Calculated properties

| crystal | symmetry | case | method | result |
|---|---|---|---|---|
| A-type scandium sesquioxide | - | (0001) surface, 11.1 Å film | DFT (PBEsol) | surface energy 0.61 J/m² |
| NaLiGe2Si2N6 | Cm | - | DFT (PBEsol) | calculated largest eigenvalue gap in the neighborhood of the Fermi level 3.297 eV; calculated electronic gap between occupied and empty levels 3.297 eV |